Within DFT (r2SCAN), Ni₂Ca₅Sr₃S₁₂ in No. 155 (-2.4% equibiaxial strain in (112̄0), other strain components zero) is found to have a hole mass (harmonic mean over directions) of 0.680 m_e, an energy relative to the unstrained cell of 11.51 meV/atom and a mean in-plane stress, positive in tension of -3.543 GPa.

Within TM, VTaSi₆C₈ in No. 6 is found to have a reflectance at 589 nm of 32.16 %, a refractive index at 589 nm of 3.431, an extinction coefficient at 589 nm of 0.772, a refractive index at 193 nm of 3.066 and an extinction coefficient at 193 nm of 1.705.

W₂NbS₆ in No. 8 was studied in r2SCAN+D3(BJ) (remark: doubtful: the average over energy may be far from the value at the Fermi level itself, and can even change the other way), where its density of states within about 0.2 eV of the Fermi level equals 0.306 states/eV per atom.

In3GaAs2Sb2 in Pmm2 (+0.5% uniaxial strain along [010]) was studied in PET-OMat-S (machine-learned potential), where its energy relative to the unstrained cell equals 0.149 meV/atom and its uniaxial stress, positive in tension equals 0.301 GPa.

Within DD-r2SCANH, C₆H₆F₈O₆ in No. 15 (at a pressure of 1 GPa) is found to have a calculated smallest direct gap of 9.756 eV.

CdZn2Bi2 in P-3m1 was studied in PET-OMAD-S (machine-learned potential), where its elastic constant C44 equals 14.31 GPa, its Poisson's ratio (Hill average) equals 0.388, its longitudinal speed of sound in a polycrystal equals 2.703 km/s, its transverse speed of sound in a polycrystal equals 1.158 km/s and its elastic Debye temperature equals 132.8 K.

PdIr₃Sc₂Si₄ in No. 115 was studied in HSEsol, where its volume equals 15.5 Å³ per atom.

MoHfMn₂O₈ in No. 65 was studied in DFT-PBEsol, where its elastic Debye temperature equals 612.0 K.

Within PET-OMat-S (machine-learned potential), Ni₂CoW₂Si₄ in No. 156 is found to have a lowest optical phonon at the zone centre (negative if imaginary) of 95.38 cm⁻¹.

C₁₄H₂₄Si₂ in No. 12 (at a pressure of 1.5 GPa) was studied in AK13 (remark: doubtful), where its mean electron effective mass equals 4.00 electron masses.

Within PET-OMat-S (machine-learned potential), Sn₃AgNi₈ in No. 187 is found to have a lowest optical phonon at the zone centre (negative if imaginary) of -49.87 cm⁻¹.

Within rVV10, C5H5NTe3 in P-1 (-1.2% biaxial strain in the (001) plane) (remark: doubtful: the cell isn't fully relaxed) is found to have a volume of 14.9 Å³ per atom.

Within DFT-PBEsol, SiNbO4 in I-4m2 is found to have a formation energy of -2.53 eV per atom.

Within WC, GaCo₂Ge in No. 225 (ε_[111] = +2.25%, uniaxial) is found to have a density of states within about 0.2 eV of the Fermi level of 0.399 states/eV per atom, a mean Fermi velocity of 4.684 10⁵ m/s, a spin polarisation near the Fermi level of 31.74 %, a largest spin moment on one atom of 0.608 μB, a magnetocrystalline anisotropy (positive for an easy axis) of -0.006 meV/atom and a magnetocrystalline anisotropy per volume (positive for an easy axis) of -0.080 MJ/m³.

Within PBEsol+DMFT, Cu₂AgAlNi₁₂ in No. 2 ((010) in-plane biaxial strain of -1.5%) is found to have a largest lasting moment of a d shell in the paramagnet of 0.297 μB, a largest instantaneous moment of a d shell of 1.018 μB and a mass enhancement of the quasiparticles of 2.094.

Within DFT-PBEsol, In₂B₂NAs₃ in No. 38 (remark: without LO-TO splitting) is found to have a highest zone-center phonon frequency of 1153 cm⁻¹.